A surface Ir atom (bonded to O and 9 Ir, and to Ti of the adsorbate; 1.2 Å below the adsorbate-free surface's top heavy atom; one of 2 alike) beside reacted TiI4 (split into I3Ti (on Ir and O) and I (on Ir)) on Ir(111) with a quarter monolayer of O adsorbed at fcc hollows in a (2×2) pattern (at a coverage of 0.98/nm²) was studied in r2SCAN on r2SCAN+rVV10 geometries (remark: other products may be lower), where its ground-state Bader charge of Ir equals -0.03 e, its atoms-in-molecules (AIM) charge on Ir with the core vacancy present and its charge counted equals -0.17 e and its CLS_max − CLS_min for Ir 4f7/2 over like atoms (initial state) equals 0.06 eV. Within rev-vdW-DF2, O at a subsurface interstitial site of the N-terminated ε-phase TaN(10-11) surface (1.2 O nm⁻², minimum-energy subsurface site no deeper than 2.15 Å) (remark: metastable, as a structure with a displaced host atom lies lower) is found to have a z(O) − z(top atoms of clean surface) of -1.33 Å, a nearest O–Ta separation of 2.01 Å, a nearest O–N separation of 2.36 Å and an AIM atomic charge q_O of -1.20 e. one Cd atom on a free-standing 1H-WS2 sheet with a WS3 vacancy complex cut from the top side, three S neighbours of the missing W being absent was studied in RPBE on r2SCAN+rVV10 geometries (remark: not checked against measurements; leaving the opening costs more), where its ΔE‡ for downward passage through the sheet, relative to the landing site on the upper face equals 0.59 eV and its Ea for penetration of the sheet from below, from the landing site equals 0.59 eV. Within r2SCAN+rVV10 on rev-vdW-DF2 geometries, an ordered monolayer of the alkyne C12H5F17 (R-C≡CH → RCC* + ½ H2, R = 1H,1H,2H,2H-perfluorodecyl) on clean (110) facet of RuAl (2.28 × 10¹⁴ molecules/cm², 2 per cell) (remark: not checked against measurements; r2SCAN+rVV10's magnetism here may be an artefact) is found to have a monolayer formation energy per molecule from the uncoated substrate and the vapor (negative values favorable) of -3.10 eV and a substrate workfunction (WF) before SAM deposition of 4.82 eV. An In-for-Ge substitution in ordered GeSe0.25S0.75 [No. 2] (chemically ordered alloy, 2i site, 3 S neighbors, mean bond length 2.44 Å) was studied in HSE06 (remark: not checked against measurements), where its maximum stable charge state equals 1 e and its lowest stable charge state equals -1 e. Within PBEsol ΔSCF on r2SCAN+rVV10 geometries, a surface Ta atom (bonded to H and 10 Ta; 0.1 Å below the adsorbate-free surface's top heavy atom) beside reacted AlMe3 (split into C2H5Al (on Ta), H (on Ta) and CH3 (on Ta)) on clean Ta(110) (at a coverage of 0.81/nm²) (remark: its lab check passed, but had no case like this; other products may be lower) is found to have a Ta 4f7/2 core-level binding energy (CLBE, Fermi-level reference, aligned to one measured peak) of 21.85 eV and a Ta 4f7/2 core-level shift with respect to the substrate line of 0.28 eV. Within ωB97M-V/C-PCM//B3LYP-D4, the aqueous oxidation of the Si-Si bond of SiHF-Si on an edge of a ten-atom cage cut from silicon and capped with H, as on a (100) face (a cluster model of silicon) by H2SO5 (3 further explicit waters, etchant at 1 mol/L, its parts already together, multistep oxidation) (remark: this method missed its lab check) is found to have a ΔG(separated reactants → reactant complex) at 25 °C of 29.5 kJ mol⁻¹, a relative Gibbs energy of TS1 (Si-O bond forming and H transfer, 25 °C, separated reactants taken as zero) of 102.0 kJ mol⁻¹, a free energy ΔG of the reaction intermediate referenced to infinitely separated reactants (adduct, 25 °C) of 95.2 kJ mol⁻¹, a ΔG‡ of TS2 for Si–O formation with Si–Si cleavage, O–O cleavage and H transfer at 25 °C, measured from the separated reactants of 113.8 kJ mol⁻¹ and a Gibbs free energy of the product complex relative to the separated reactants at 25 °C of -481.2 kJ mol⁻¹. Within r2SCAN + T-matrix and Boltzmann transport, a Mn-for-C substitution in 4H-SiC (polytype 4H, k site, charge state +1, 2 unpaired e⁻, off-site Mn_i-V_C-like configuration, carrier scattering excluded, N_def = 1E20/cm³) (remark: this method missed its lab check on dopants that give free carriers; leaves out scattering by the defect's spin or reorientation) is found to have an avg. phonon-defect scattering rate (ΔM only, f = 2 THz) of 0.18 ns⁻¹, an avg. phonon-defect scattering rate (ΔM only, f = 3 THz) of 1.1 ns⁻¹, an avg. phonon-defect scattering rate (ΔM only, f = 4 THz) of 4.5 ns⁻¹, an avg. phonon-defect scattering rate (ΔM only, f = 6 THz) of 56 ns⁻¹, an avg. phonon-defect scattering rate (ΔM only, f = 8 THz) of 120 ns⁻¹ and an avg. phonon-defect scattering rate (ΔM only, f = 12 THz) of 49 ns⁻¹. An O atom (bonded to 2 Ga and 2 Zn; 3.19 Å from the defect) at interstitial H (charge +1; as a hydroxyl; nearest metals Zn at 2.4 Å, Zn at 2.5 Å, Zn at 2.6 Å, Zn at 3.2 Å and Zn at 3.2 Å) in amorphous gallium zinc oxide with an atomic Ga:Zn ratio of 1:2 was studied in LAK on r2SCAN geometries (remark: such values missed their lab check; a learned potential made the glass), where its ¹⁷O quadrupole coupling constant (C_Q) equals 3.68 MHz. Within r2SCAN, N diffusion along the coincidence-site-lattice interface between Mo(110) and Ti(0001) (surface cell ratio 15:14, misorientation 0.4°, Ti strain ε1 = 1.4%, ε2 = -0.6%) (remark: this method missed its lab check; an idealized interface; metastable, as the host can rebuild around the defect; may depend on the cell's width; some host atoms leave their sites in the lowest form; the defect probably lies lower away from the interface; a lower structure of the clean boundary exists) is found to have a segregation energy, E_seg, with respect to the most stable bulk site in Mo (negative for attraction) of -3.95 eV. Zn at an interstitial site in rhombohedral perovskite AlLaO3 was studied in HSE06 (remark: a lower state may be missing; a charge may not be stable; a further charge may be stable; this method missed its lab check), where its lowest stable charge state equals -1 e. An In atom (bonded to 5 O; to 4 O without the defect; 3.83 Å from the defect) at an O vacancy holding one H (charge +1; as H on metal; the missing O was bonded to 2 In and 2 Ga; nearest metals Ga at 1.9 Å, In at 2.3 Å, Ga at 2.4 Å, In at 2.5 Å and Ga at 3.4 Å) in amorphous indium gallium oxide with an atomic In:Ga ratio of 3:1 was studied in LAK on r2SCAN geometries (remark: such values missed their lab check, which had only other elements; a learned potential made the glass; the structure isn't a minimum in HSE06; includes a lasting rearrangement of the glass), where its ¹¹⁵In NMR quadrupolar coupling parameter C_Q equals -161 MHz. The etch step *Ga + *AsH + HCl(g) + H2O(g) → *Ga-Cl + *AsH-H + H2O(g) (HCl splitting its H-Cl bond over Ga and AsH, with H2O as the proton's relay) on GaAs(100) (2×2) with As-dimer termination, one H on each dimer (in-plane supercell area: 1.28 nm2) was studied in transition-state theory on ωB97M-V//r2SCAN+rVV10 (remark: not checked against measurements), where its log10(k/s⁻¹) from the adsorbed state at 25 °C equals -5.7, its log10(k/s⁻¹) from the adsorbed state at 250 °C equals 1.4 and its log10(k/s⁻¹) from the adsorbed state at 600 °C equals 5.2. near-interface Zn_Hf in an a-HfO2/a-InGaZn4O7 stack (interface 1, depth 5.9 Å into a-HfO2, 6 oxygen neighbors) was studied in TASK (remark: one site in one model; a metastable level in HSE06; the same calculation in HSE06 missed its lab check), where its (-1/-2) charge transition level above the a-InGaZn4O7 VBM equals 0.42 eV. Within r2SCAN+rVV10//rev-vdW-DF2, solid Ca(C5Me5)2(C4H10O) (C4H10O has SMILES CCOCC) (molecular crystal, space group P212121, 4 formula units per primitive cell, hypothetical packing copied from the Sr analogue, an ordered model of a disordered crystal) (remark: the same calculation in rev-vdW-DF2 missed its lab check on differences between like compounds) is found to have a static-lattice sublimation energy of 149.2 kJ mol⁻¹ and an estimated sublimation enthalpy ΔH_sub at 298 K (static ΔE_sub − 2RT) of 144.3 kJ mol⁻¹. An O atom (bonded to 2 Ga and 2 Zn at 1.86 to 2.22 Å) in amorphous 1:4:1 indium-gallium-zinc oxide (sample 5, generated by quenching, no defect introduced) was studied in r2SCAN with semicore states (remark: such values missed their lab check; a learned potential made the glass), where its ¹⁷O quadrupole coupling constant (C_Q) equals 3.81 MHz.